Crystal & System & Theory & Remark & Result \\
\hline
clean Ta(110) surface & surface Ta atom (bonded to 10 Ta, and to 2 O of the adsorbate; 0.1 Å above the adsorbate-free surface's top heavy atom; one of 2 alike) beside reacted O3 (split into 3 × O (on Ta)), 0.81 nm⁻² coverage & RPBE ΔSCF on r²SCAN+rVV10 geometries & other products may be lower & EB(Ta 4f7/2) (EF = 0, calibrated to one experimental line) 22.52 eV; tantalum 4f7/2 core-electron binding energy shift (ΔCEBE) from the same level in the substrate 0.95 eV \\
distorted, bare (100) slab of cubic TaN & surface Ta atom (bonded to 5 N, and to O of the adsorbate; level with the adsorbate-free surface's top heavy atom) beside intact adsorbed NO, 0.65 nm⁻² coverage & r²SCAN ΔSCF on r²SCAN+rVV10 geometries & its lab check passed, but had no case like this; the thin slab distorts; the surface is metastable, as it has a lower form; the slab is probably too thin, so it may be 0.4 eV off; its calibration, in a metal, may not carry over; a bond of the surface opens & EB(Ta 4f7/2) (EF = 0, calibrated to one experimental line) 24.45 eV \\